First-principles data

compound & symmetry & system & functional & result \\
\hline
Pt5P2 & C2/c & - & r2SCAN+SOC & density of states within about 0.4 eV of the Fermi level 0.398 states/eV per atom \\
MgFeCr4O8 & Imm2, no. 44 & neutral Fe antisite on the Cr site (FeCr) (site 2 of 2), supercell size: 28 atoms & HSE06 & density of states within about 0.4 eV of the Fermi level 0.006 states/eV per atom; net spin moment of the cell 6 μB; largest spin moment on one atom 4.133 μB \\